Simulation summary

Within PET-OMat-S (machine-learned potential), Al2 Ni1 Pd6 (Fmmm, orthorhombic) is found to have a volume of 14.4 Å³ per atom.